{"compound": "PtS2Se4Sn2Te2Zr", "system": "freestanding sheet", "method": "PBE", "remark": "doubtful: it includes the strain energy of another functional's geometry", "alloy formation energy referenced to the corresponding SnPtTeSSe2 and SnZrTeSSe2 sheets [meV/atom]": 26.50}